Calculated properties

orthorhombic In$_{2}$W$_{3}$O$_{12}$ was studied in r2SCAN, where its theoretical Kane parameter E$_{p}$ for the transition across the lowest direct bandgap equals 0.01 eV.